Computed values

Within PBE0-D3(BJ)/SMD//B3LYP-D4, the aqueous cleavage of the Si-Si bond of Si(OSiH3)2(SiH3)-SiH3 (a cluster model of silicon under its native oxide) by HF (3 further explicit waters, etchant at 1 mol/L, an alternative to the lowest path found, associative path) (remark: this method missed its lab check) is found to have a Gibbs energy barrier at 25 °C (largest rise from the reactants or any minimum reached first) of 92.0 kJ/mol.

HF-mediated Si–N bond cleavage in the Si(NHSiH3)(NH2)2-NHSiH3 cluster model of SiN_x in water (3 further explicit waters, etchant at 1 mol/L, associative path) was studied in ωB97M-V/SMD//B3LYP-D4 (remark: this method missed its lab check; probably overstates the barrier, as another protonated group would leave first; ωB97M-V's Si-N barriers are far below those from measured etch rates), where its Gibbs energy barrier at 25 °C (largest rise from the reactants or any minimum reached first) equals 66.9 kJ/mol, its log10 of the Eyring rate per bond in s⁻¹ (25 °C, 1 mol/L of etchant) equals 1.1 and its log10 of the second-order Eyring rate constant per bond in L mol⁻¹ s⁻¹ (25 °C, dilute limit) equals 9.3.

Ge–H bond rupture in aqueous medium with F⁻ as the etching species (SiGe represented by the cluster Ge(SiH3)2(OH)–H) (3 further explicit waters, etchant at 1 mol/L, associative path) was studied in r2SCAN-D4/SMD//B3LYP-D4 (remark: this method missed its lab check; ωB97M-V's barriers for Ge and SiGe are far above those from measured etch rates), where its Gibbs energy barrier at 25 °C (largest rise from the reactants or any minimum reached first) equals 121.8 kJ/mol and its log10 of the Eyring rate per bond in s⁻¹ (25 °C, 1 mol/L of etchant) equals -8.5.

Within PBE0-D3(BJ)/SMD//B3LYP-D4, the aqueous-phase oxidation of GeH2(SiH3)-SiH3 (a model cluster for SiGe) with H2O2 at the Ge-Si bond (3 further explicit waters, etchant at 1 mol/L, multistep oxidation) (remark: this method missed its lab check; ωB97M-V's barriers for Ge and SiGe are far above those from measured etch rates) is found to have a Gibbs energy barrier at 25 °C (largest rise from the reactants or any minimum reached first) of 115.7 kJ/mol and a log10 of the Eyring rate per bond in s⁻¹ (25 °C, 1 mol/L of etchant) of -7.5.